DFT results

When NiCdZn2O4 (space group Amm2) is calculated with DFT (PBE), the calculated energy band gap is 0.00 eV.